DFT results

When the point defect B_W in 2H-WS₂ (under the most favourable growth conditions for the dopant, Δμ_B = -0.75 eV and Δμ_W = -2.15 eV relative to the elemental phases) is calculated with r2SCAN+rVV10 with HSE06 band edges (remark: not checked against measurements), the E_form at the VBM (q = +1) is 4.05 eV, the E_form at the VBM (q = 0) is 4.00 eV, the E_form at the VBM (q = -1) is 4.45 eV, the E_form at the VBM (q = -2) is 5.58 eV and the formation energy ΔEf with the Fermi level at the center of the bandgap is 3.66 eV.
When the band of the O-H stretch of OH bonded to Hf and Si (one mode per cell) at the reacting site after the step O-HfCl3* + NH3 → O-HfCl2(NH2)* + HCl (earlier: HfCl4 binds at O-H and loses Cl as HCl) on (101)-oriented alpha-cristobalite SiO₂ with 4.9 Q3 Si-OH surface sites per nm² (cell area 1.6 nm²) is calculated with r2SCAN+rVV10 (remark: such values missed their lab check in r2SCAN+rVV10; the product may have lower forms), the harmonic frequency ω is 3663 cm-1, the Morse-estimated fundamental ν01 is 3469 cm-1 and the ω_harm (D in place of H) is 2666 cm-1.
We ran B2GP-PLYP-D3(BJ)//ωB97X-D3(BJ) on the vapor-phase elimination of atomic O from PO₂Cl to give POCl (remark: not checked against measurements) and found that its BDE at 0 K is 4.81 eV.
We ran r²SCAN on the point defect Ag_Zr in monoclinic ZrO₂ in P2₁/c, monoclinic (charge state -1) (remark: such values missed their lab check) and found that its mean initial-state O 1s binding energy shift from the pristine crystal for 2 atoms at 2.0 Å from the defect centre, 3rd highest in value of 3 inequivalent sets there is 0.39 eV, its oxygen 1s initial-state chemical shift in binding energy, referenced to the perfect lattice, for the atom with the 2nd highest value among 3 distinct kinds lying 2.0 Å from the centre of the defect is 0.49 eV, its initial-state O 1s ΔBE referenced to the defect-free host (1 atom, distance to defect center 2.0 Å, algebraic maximum over 3 nonequivalent sites at that distance) is 0.61 eV, its initial-state O 1s core-level binding-energy shift relative to the perfect crystal (single atom 2.9 Å from the defect center, lower value of the 2 inequivalent sites at that distance) is -0.70 eV, its initial-state ΔEB(O 1s) w.r.t. perfect crystal (one atom at r = 2.9 Å from defect center, higher-valued of 2 site types at this r) is -0.63 eV and its defect-induced change in the 1s binding energy of one oxygen atom 3.0 Å from the center of the defect (initial-state model, relative to the perfect crystal) is -0.83 eV.
When SrTiO₃ (perovskite, 4 f.u.) with Al-for-Ti substitution (×2) and O vacancy (×1) (lowest-energy config. found, stress = 0, SG P4/mmm, pseudocubic a ≤ b ≤ c) is calculated with LDA (remark: the same calculation in r2SCAN+rVV10 missed its lab check; omits the quantum motion that keeps real SrTiO3 non-polar), the a-axis soft-mode frequency is 43 cm-1, the soft-mode frequency along the b axis is 43 cm-1, the c-axis soft-mode frequency is 124 cm-1, the ratio of the soft-mode dielectric strength to the ionic permittivity along a is 0.18, the b-axis soft-mode contribution normalized to the b-axis ionic dielectric constant is 0.18 and the soft-mode fraction of the ionic dielectric constant along c is 0.67.
We ran transition-state theory on optB88-vdW//r2SCAN+rVV10 (no better than guessing on published processes) on the initial uptake of bis(ethylcyclopentadienyl)ruthenium with no inhibitor on bare Ru(0001) versus AlN(0001), with NH2 on three in four of the top Al atoms and NH3 on the rest (precursor at 10 Pa) (remark: r2SCAN+rVV10 missed its lab check on sticking probabilities; first steps on ideal surfaces, not a film's selectivity; this approach missed its lab check on selectivity; uptake on AlN may be too low; uptake on Ru(0001) may be too high) and found that its log10 of the relative uptake rate on Ru(0001) versus AlN at 150 °C is 32.4, its log10 of the relative uptake rate on Ru(0001) versus AlN at 250 °C is 27.1 and its log10 of the relative uptake rate on Ru(0001) versus AlN at 350 °C is 23.4.
We ran LDA on r2SCAN+rVV10 geometries on a vacancy of O at the 180° domain wall on (010) in polar orthorhombic (Pca21) Hf0.5Zr0.5O2 (with the tetragonal pattern reversed and the polar layers in register, which is locally Pbca, cations ordered in planes that alternate along c, at +1% biaxial strain across the polar axis, charge +2, defect at (0.25, 0.75, 0.25) of the non-polar parent's cell, 3-fold O site, one defect per 53 Å² of wall, wall moving with oxygen crossing the cation plane) (remark: not checked against measurements; uncorrected for its images' field, which can attract the wall) and found that its energy barrier for the DW to step through the point defect, easy direction of motion is 0.955 eV, its Eb (wall step through the defect, harder direction) is 1.083 eV, its overall activation energy for the domain wall to cross the defect, easier direction is 1.112 eV and its overall energy barrier for the domain wall to pass the defect, harder direction is 1.113 eV.
When the reaction C5HF6O2* + H2O → Hhfac + OH* at a full inhibitor layer of hexafluoroacetylacetone (enol) (bound by Hhfac + NH2* → C5HO2F6* + NH3; 1.7 per nm²) on amorphous Si3N4 with 4.3 NH2 and 4.3 NH per nm² (1.16 nm² cell, gas at 10 Pa) is calculated with transition-state theory on r2SCAN+rVV10 (remark: this method missed its lab check on layers' densities and losses; its edge-sharing tetrahedra may be unusually reactive; one patch of a glass that a learned potential made; the slab has a lower form), the log10 k_des (k_des in s⁻¹) for the gaseous product at 250 °C is 9.7 and the log10 of the reactive sticking coefficient at 250 °C is -12.8.
When gaseous BH3(NH3) (name: amminetrihydridoboron) is calculated with binary-encounter-Bethe (BEB) theory on Hartree-Fock orbitals with an ωB97M-V threshold (remark: not checked against measurements), the peak value of the total electron ionisation cross-section Q_ion is 6.55 Å² and the position of the maximum in the electron ionisation cross-section is 68 eV.
We ran LDA on PBEsol geometries on randomly placed Cl atoms on N sites in Mo2N in I41/amd (3.1 per 100 lattice sites, or 9% of the N sites) (remark: the perfect host distorts too; even the perfect host changes shape in PBEsol, so it may not keep this structure; not fully relaxed) and found that its electronic density of states at the Fermi energy, N(EF) is 0.61 states/(eV atom).
When an O atom (bonded to 3 Ru of the surface) of reacted O3 (split into O (on Ru) and O2 (on Ru)) on Ru(0001)-(2×2) with 0.25 ML of O in hcp sites (areal coverage of 0.99 per square nanometer) is calculated with PBEsol ΔSCF on r2SCAN+rVV10 geometries (remark: not checked against measurements; other products may be lower), the O 1s XPS BE shift (ref. O bonded to O in O₃ gas, adsorbate-free surface WF added) is -6.11 eV.
When Sb_Si–V_Si in diamond cubic Si (charge -2, spin 1/2, about D3d symmetry, nucleus: Sb with 6 Si at 2.82 to 2.83 Å, part of the defect, 2.82 Å from the atom with the most spin) is calculated with PBEsol on HSE06 geometries (remark: probably depends on the cell's size; sensitive to the k-mesh), the ¹²¹Sb quadrupolar coupling constant CQ is -152 MHz and the spin-up minus spin-down electron count in the atom's Voronoi cell is 0.059 electrons.